Calculated properties

r2SCAN+rVV10 predicts that a shorted capacitor of polar (Pca21) Hf0.5Zr0.5O2 (001) between RuAl(110) electrodes (8 cation planes thick, ordered alloy, CsCl-type RuAl strained to fit the film, abrupt single-domain model, polarization counted from cubic fluorite, with 1/2 O added and 1/2 H added for each outermost cation at its top interface, polarized toward the top interface, at the interface that the polarization points away from) (remark: not checked against measurements) has a Zr(film)–Ru(electrode) contacts per unit interface area of 6.3 per nm², a shortest Zr(film)–Ru(electrode) distance of 2.72 Å, an average Zr–Ru contact length (Zr in the film, Ru in the electrode) of 3.27 Å, a Hf(film)–Ru(electrode) contacts per unit interface area of 6.3 per nm², a shortest Hf(film)–Ru(electrode) distance of 2.77 Å and an average Hf–Ru contact length (Hf in the film, Ru in the electrode) of 3.32 Å.